Computed values

Within r2SCAN, an O atom (bonded to 2 In and 1 Ga; to 2 In, 1 Ga and 1 Zn without the defect; 3.23 Å from the defect) at an O vacancy with one H 3.4 Å away (charge -1; as H on metal; the missing O was bonded to 2 In, 1 Ga and 1 Zn; the metals nearest to the vacant site are In at 1.5 Å, In at 1.8 Å, In at 2.6 Å, In at 2.8 Å and Ga at 3.4 Å) in a-InGaZnO (In:Ga:Zn = 2:3:1) (remark: not checked against measurements; a learned potential made the glass; metals trap two of the electrons, and in HSE06 such forms are almost never as stable as charge +1; without the cell's charged background, about 0.2 eV higher per unit of positive charge; with the core hole its sign may differ) is found to have an O 1s binding energy shift without final-state effects, relative to the O average in the defect-free film of -0.09 eV and an initial-state O 1s core-level binding energy shift relative to the same atom in the defect-free structure of -0.10 eV.
An O atom (bonded to 1 Ga and 3 Zn; 3.93 Å from the defect) at interstitial H (charge +1; as a hydroxyl; nearest metals Zn at 2.6 Å, Ga at 2.8 Å, In at 2.8 Å, In at 2.8 Å and Ga at 2.9 Å) in amorphous In-Ga-Zn oxide (In:Ga:Zn = 2:1:3) was studied in r2SCAN (remark: not checked against measurements; a learned potential made the glass; includes a lasting rearrangement of the glass; without the cell's charged background, about 0.2 eV higher per unit of positive charge; with the core hole its sign may differ), where its O 1s binding energy shift without final-state effects, relative to the O average in the defect-free film equals -0.12 eV and its initial-state O 1s core-level binding energy shift relative to the same atom in the defect-free structure equals 0.01 eV.
An O atom (bonded to 2 Ga and 1 Zn; 2.87 Å from the defect) at interstitial H (charge +1; as a hydroxyl; nearest metals Ga at 2.3 Å, Zn at 2.6 Å, Zn at 2.6 Å, Ga at 3.1 Å and Zn at 3.1 Å) in amorphous gallium-zinc oxide (2:1 Ga:Zn) was studied in r2SCAN (remark: not checked against measurements; a learned potential made the glass; without the cell's charged background, about 0.2 eV higher per unit of positive charge; with the core hole its sign may differ), where its O 1s binding energy shift without final-state effects, relative to the O average in the defect-free film equals -0.15 eV and its initial-state O 1s core-level binding energy shift relative to the same atom in the defect-free structure equals 0.07 eV.
Within r2SCAN, an O atom (bonded to 1 In and 2 Ga; 2.62 Å from the defect) at an O vacancy holding one H (charge +1; as H on metal; the missing O was bonded to 3 In and 1 Ga; nearest metals In at 2.1 Å, In at 2.3 Å, In at 2.3 Å, Ga at 2.4 Å and Ga at 3.7 Å) in a-InGaZnO (In:Ga:Zn = 3:2:1) (remark: not checked against measurements; a learned potential made the glass; without the cell's charged background, about 0.2 eV higher per unit of positive charge; with the core hole its sign may differ) is found to have an O 1s binding energy shift without final-state effects, relative to the O average in the defect-free film of -0.37 eV and an initial-state O 1s core-level binding energy shift relative to the same atom in the defect-free structure of -0.32 eV.
An O atom (bonded to 2 Ga and 1 Zn; 3.75 Å from the defect) at interstitial H (charge -1; as a hydroxyl; nearest metals Zn at 2.4 Å, Zn at 2.4 Å, Ga at 2.6 Å, In at 2.7 Å and Ga at 3.0 Å) in a-InGaZnO (In:Ga:Zn = 1:3:6) was studied in r2SCAN (remark: not checked against measurements; a learned potential made the glass; metals trap two of the electrons, and in HSE06 such forms are almost never as stable as charge +1; includes a lasting rearrangement of the glass; without the cell's charged background, about 0.2 eV higher per unit of positive charge; with the core hole its sign may differ), where its O 1s binding energy shift without final-state effects, relative to the O average in the defect-free film equals 0.04 eV and its initial-state O 1s core-level binding energy shift relative to the same atom in the defect-free structure equals -0.03 eV.
Within r2SCAN, an O vacancy holding two H (charge +2) in amorphous indium-gallium oxide (3:1 In:Ga) (remark: not checked against measurements; a learned potential made the glass; without the cell's charged background, about 0.2 eV higher per unit of positive charge; with the core hole its sign may differ; some sites include a lasting rearrangement of the glass) is found to have a defect-induced change in the average initial-state 1s binding energy of the same non-hydroxyl oxygen atoms within 4 Å of the defect (mean across 8 sites) of 0.18 eV, an initial-state ΔEB(O 1s) (mean for non-hydroxyl O within 4 Å of the defect, referenced to the same atoms in the defect-free cell, lowest of 8 sites) of 0.08 eV and a defect-induced change in the average initial-state 1s binding energy of the same non-hydroxyl oxygen atoms within 4 Å of the defect (maximum across 8 sites) of 0.27 eV.
Within r2SCAN, an O atom (bonded to 1 In and 3 Zn; 3.13 Å from the defect) at an O vacancy (charge 0; the missing O was bonded to 1 In and 3 Zn; nearest metals Zn at 1.9 Å, In at 2.2 Å, Zn at 2.3 Å, Zn at 2.3 Å and In at 3.3 Å) in amorphous indium-zinc oxide (2:1 In:Zn) (remark: not checked against measurements; a learned potential made the glass; includes a lasting rearrangement of the glass; with the core hole its sign may differ) is found to have an O 1s binding energy shift without final-state effects, relative to the O average in the defect-free film of 0.11 eV and an initial-state O 1s core-level binding energy shift relative to the same atom in the defect-free structure of 0.06 eV.
An O atom (bonded to 2 In and 1 Ga; 3.40 Å from the defect) at interstitial H (charge -1; as H on metal; nearest metals In at 1.8 Å, In at 2.2 Å, In at 2.5 Å, Ga at 3.0 Å and Ga at 3.2 Å) in amorphous indium-gallium oxide (1:1 In:Ga) was studied in r2SCAN (remark: not checked against measurements; a learned potential made the glass; usually not the lowest form at this charge; without the cell's charged background, about 0.2 eV higher per unit of positive charge; with the core hole its sign may differ), where its O 1s binding energy shift without final-state effects, relative to the O average in the defect-free film equals -0.07 eV and its initial-state O 1s core-level binding energy shift relative to the same atom in the defect-free structure equals -0.03 eV.
An O atom (bonded to 2 Ga and 1 Zn; 2.82 Å from the defect) at an O vacancy with one H 2.2 Å away (charge -1; as H on metal; the missing O was bonded to 2 Ga and 1 Zn; the metals nearest to the vacant site are Ga at 1.4 Å, Ga at 1.6 Å, Zn at 2.4 Å, Ga at 2.7 Å and Zn at 3.1 Å) in amorphous gallium-zinc oxide (5:1 Ga:Zn) was studied in r2SCAN (remark: not checked against measurements; a learned potential made the glass; metals trap two of the electrons; without the cell's charged background, about 0.2 eV higher per unit of positive charge; with the core hole its sign may differ), where its O 1s binding energy shift without final-state effects, relative to the O average in the defect-free film equals 0.18 eV and its initial-state O 1s core-level binding energy shift relative to the same atom in the defect-free structure equals 0.12 eV.
An O atom (bonded to 2 In and 2 Zn; 2.41 Å from the defect) at interstitial H (charge -1; as H on metal; nearest metals Zn at 1.6 Å, Zn at 1.9 Å, In at 2.0 Å, Zn at 2.2 Å and In at 3.4 Å) in a-InGaZnO (In:Ga:Zn = 5:1:6) was studied in r2SCAN (remark: not checked against measurements; a learned potential made the glass; usually not the lowest form at this charge; without the cell's charged background, about 0.2 eV higher per unit of positive charge; with the core hole its sign may differ), where its O 1s binding energy shift without final-state effects, relative to the O average in the defect-free film equals -0.53 eV and its initial-state O 1s core-level binding energy shift relative to the same atom in the defect-free structure equals -0.25 eV.
Within r2SCAN, an O atom (bonded to 1 In and 3 Zn; 3.23 Å from the defect) at an O vacancy holding one H (charge +1; as H on metal; the missing O was bonded to 2 In, 1 Ga and 1 Zn; nearest metals Zn at 2.0 Å, In at 2.2 Å, In at 2.3 Å, Ga at 2.5 Å and In at 3.3 Å) in a-InGaZnO (In:Ga:Zn = 1:2:1) (remark: not checked against measurements; a learned potential made the glass; without the cell's charged background, about 0.2 eV higher per unit of positive charge; with the core hole its sign may differ) is found to have an O 1s binding energy shift without final-state effects, relative to the O average in the defect-free film of 0.39 eV and an initial-state O 1s core-level binding energy shift relative to the same atom in the defect-free structure of 0.03 eV.
An O atom (bonded to 3 In; to 4 In without the defect; 3.28 Å from the defect) at an O vacancy (charge +2; the missing O was bonded to 4 In; nearest metals In at 2.3 Å, In at 2.5 Å, In at 2.7 Å, In at 2.8 Å and Zn at 3.1 Å) in amorphous In-Zn oxide (In:Zn = 1:1) was studied in r2SCAN (remark: not checked against measurements; a learned potential made the glass; includes a lasting rearrangement of the glass; without the cell's charged background, about 0.2 eV higher per unit of positive charge; with the core hole its sign may differ), where its O 1s binding energy shift without final-state effects, relative to the O average in the defect-free film equals -0.32 eV and its initial-state O 1s core-level binding energy shift relative to the same atom in the defect-free structure equals 0.11 eV.
An O atom (bonded to 4 In; 2.70 Å from the defect) at an O vacancy (charge 0; the missing O was bonded to 2 In and 2 Zn; nearest metals In at 1.6 Å, Zn at 1.9 Å, In at 2.2 Å, Zn at 2.7 Å and In at 3.8 Å) in amorphous In-Zn oxide (In:Zn = 5:1) was studied in r2SCAN (remark: not checked against measurements; a learned potential made the glass; it may ionize in a larger cell; with the core hole its sign may differ), where its O 1s binding energy shift without final-state effects, relative to the O average in the defect-free film equals 0.13 eV and its initial-state O 1s core-level binding energy shift relative to the same atom in the defect-free structure equals 0.24 eV.
An O atom (bonded to 1 In and 3 Zn; 3.03 Å from the defect) at an O vacancy with one H 3.6 Å away (charge -1; as H on metal; the missing O was bonded to 2 In and 2 Zn; the metals nearest to the vacant site are In at 1.8 Å, In at 2.1 Å, Zn at 2.3 Å, Zn at 2.4 Å and In at 3.5 Å) in a-InGaZnO (In:Ga:Zn = 1:1:4) was studied in r2SCAN (remark: not checked against measurements; a learned potential made the glass; it may ionize in a larger cell; metals trap two of the electrons, and in HSE06 such forms are almost never as stable as charge +1; without the cell's charged background, about 0.2 eV higher per unit of positive charge; with the core hole its sign may differ), where its O 1s binding energy shift without final-state effects, relative to the O average in the defect-free film equals -0.11 eV and its initial-state O 1s core-level binding energy shift relative to the same atom in the defect-free structure equals 0.00 eV.
Within r2SCAN, an O atom (bonded to 1 In and 3 Ga; to 1 In and 2 Ga without the defect; 3.05 Å from the defect) at interstitial H (charge -1; as a hydroxyl; nearest metals In at 2.4 Å, Ga at 2.4 Å, In at 2.6 Å, In at 2.6 Å and In at 3.1 Å) in amorphous In-Ga oxide (In:Ga = 2:1) (remark: not checked against measurements; a learned potential made the glass; metals trap two of the electrons, and in HSE06 such forms are almost never as stable as charge +1; includes a lasting rearrangement of the glass; without the cell's charged background, about 0.2 eV higher per unit of positive charge; with the core hole its sign may differ) is found to have an O 1s binding energy shift without final-state effects, relative to the O average in the defect-free film of 0.46 eV and an initial-state O 1s core-level binding energy shift relative to the same atom in the defect-free structure of 0.02 eV.
Within r2SCAN, an O atom (bonded to 4 Zn; 3.16 Å from the defect) at an O vacancy holding one H (charge -1; as H on metal; the missing O was bonded to 1 In and 3 Zn; nearest metals Zn at 1.6 Å, Zn at 1.9 Å, In at 2.1 Å, Zn at 2.5 Å and Zn at 3.1 Å) in amorphous indium-zinc oxide (1:5 In:Zn) (remark: not checked against measurements; a learned potential made the glass; it may ionize in a larger cell; metals trap two of the electrons, and in HSE06 such forms are almost never as stable as charge +1; without the cell's charged background, about 0.2 eV higher per unit of positive charge; with the core hole its sign may differ) is found to have an O 1s binding energy shift without final-state effects, relative to the O average in the defect-free film of 0.01 eV and an initial-state O 1s core-level binding energy shift relative to the same atom in the defect-free structure of -0.01 eV.
An O atom (bonded to 3 Ga and 1 Zn; 2.87 Å from the defect) at an O vacancy (charge 0; the missing O was bonded to 1 Ga and 2 Zn; nearest metals Ga at 1.5 Å, Zn at 1.6 Å, Zn at 1.7 Å, Zn at 3.5 Å and Zn at 3.6 Å) in amorphous gallium-zinc oxide (1:1 Ga:Zn) was studied in r2SCAN (remark: not checked against measurements; a learned potential made the glass; with the core hole its sign may differ), where its O 1s binding energy shift without final-state effects, relative to the O average in the defect-free film equals -0.19 eV and its initial-state O 1s core-level binding energy shift relative to the same atom in the defect-free structure equals -0.04 eV.
An O atom (bonded to 1 Ga and 3 Zn; 3.48 Å from the defect) at an O vacancy holding one H (charge +1; as H on metal; the missing O was bonded to 2 Ga and 1 Zn; nearest metals Ga at 1.8 Å, Zn at 2.0 Å, Ga at 2.8 Å, Zn at 3.3 Å and Ga at 3.5 Å) in a-InGaZnO (In:Ga:Zn = 1:3:2) was studied in r2SCAN (remark: not checked against measurements; a learned potential made the glass; includes a lasting rearrangement of the glass; without the cell's charged background, about 0.2 eV higher per unit of positive charge; with the core hole its sign may differ), where its O 1s binding energy shift without final-state effects, relative to the O average in the defect-free film equals -0.18 eV and its initial-state O 1s core-level binding energy shift relative to the same atom in the defect-free structure equals 0.18 eV.
An O atom (bonded to 3 Ga; 1.90 Å from the defect) at interstitial H (charge -1; as a hydroxyl; nearest metals Ga at 2.4 Å, Ga at 2.5 Å, Ga at 2.6 Å, Ga at 3.0 Å and In at 3.1 Å) in amorphous In-Ga-Zn oxide (In:Ga:Zn = 1:4:1) was studied in r2SCAN (remark: not checked against measurements; a learned potential made the glass; metals trap two of the electrons, and in HSE06 such forms are almost never as stable as charge +1; without the cell's charged background, about 0.2 eV higher per unit of positive charge; with the core hole its sign may differ), where its O 1s binding energy shift without final-state effects, relative to the O average in the defect-free film equals 0.11 eV and its initial-state O 1s core-level binding energy shift relative to the same atom in the defect-free structure equals 0.03 eV.
An O atom (bonded to 3 In and 1 Zn; 2.69 Å from the defect) at interstitial H (charge -1; as a hydroxyl; nearest metals Ga at 2.3 Å, Zn at 2.6 Å, In at 2.7 Å, Ga at 2.8 Å and In at 2.8 Å) in a-InGaZnO (In:Ga:Zn = 3:1:2) was studied in r2SCAN (remark: not checked against measurements; a learned potential made the glass; it may ionize in a larger cell; metals trap two of the electrons, and in HSE06 such forms are almost never as stable as charge +1; without the cell's charged background, about 0.2 eV higher per unit of positive charge; with the core hole its sign may differ), where its O 1s binding energy shift without final-state effects, relative to the O average in the defect-free film equals 0.20 eV and its initial-state O 1s core-level binding energy shift relative to the same atom in the defect-free structure equals -0.01 eV.
Within r2SCAN, an O atom (bonded to 3 In and 1 Zn; to 2 In and 2 Zn without the defect; 3.14 Å from the defect) at an O vacancy (charge 0; the missing O was bonded to 3 In and 1 Zn; nearest metals In at 1.8 Å, In at 2.0 Å, Zn at 2.5 Å, In at 2.7 Å and In at 3.5 Å) in amorphous indium-zinc oxide (1:3 In:Zn) (remark: not checked against measurements; a learned potential made the glass; it may ionize in a larger cell; with the core hole its sign may differ) is found to have an O 1s binding energy shift without final-state effects, relative to the O average in the defect-free film of -0.16 eV and an initial-state O 1s core-level binding energy shift relative to the same atom in the defect-free structure of -0.12 eV.
Within r2SCAN, an O atom (bonded to 2 In and 2 Zn; 2.88 Å from the defect) at an O vacancy holding one H (charge +1; as H on metal; the missing O was bonded to 3 Zn; nearest metals Zn at 1.7 Å, Zn at 1.8 Å, Zn at 2.7 Å, Zn at 2.9 Å and Zn at 3.2 Å) in amorphous In-Zn oxide (In:Zn = 1:2) (remark: not checked against measurements; a learned potential made the glass; without the cell's charged background, about 0.2 eV higher per unit of positive charge; with the core hole its sign may differ) is found to have an O 1s binding energy shift without final-state effects, relative to the O average in the defect-free film of 0.17 eV and an initial-state O 1s core-level binding energy shift relative to the same atom in the defect-free structure of 0.10 eV.
Within r2SCAN, an O atom (bonded to 2 In and 2 Zn; 3.54 Å from the defect) at an O vacancy with one H 2.5 Å away (charge -1; as H on metal; the missing O was bonded to 2 In, 1 Ga and 1 Zn; the metals nearest to the vacant site are In at 1.8 Å, In at 1.9 Å, In at 2.7 Å, In at 3.3 Å and Ga at 3.6 Å) in a-InGaZnO (In:Ga:Zn = 5:1:3) (remark: not checked against measurements; a learned potential made the glass; it may ionize in a larger cell; metals trap two of the electrons, and in HSE06 such forms are almost never as stable as charge +1; without the cell's charged background, about 0.2 eV higher per unit of positive charge; with the core hole its sign may differ) is found to have an O 1s binding energy shift without final-state effects, relative to the O average in the defect-free film of 0.39 eV and an initial-state O 1s core-level binding energy shift relative to the same atom in the defect-free structure of 0.06 eV.
Within r2SCAN, an O atom (bonded to 3 Ga; 3.00 Å from the defect) at an O vacancy (charge +2; the missing O was bonded to 3 Ga; nearest metals Ga at 2.3 Å, Ga at 2.3 Å, Ga at 2.5 Å, Ga at 3.1 Å and Ga at 3.1 Å) in amorphous form of Ga₂O₃ (remark: not checked against measurements; a learned potential made the glass; without the cell's charged background, about 0.2 eV higher per unit of positive charge; with the core hole its sign may differ) is found to have an O 1s binding energy shift without final-state effects, relative to the O average in the defect-free film of 0.07 eV and an initial-state O 1s core-level binding energy shift relative to the same atom in the defect-free structure of 0.40 eV.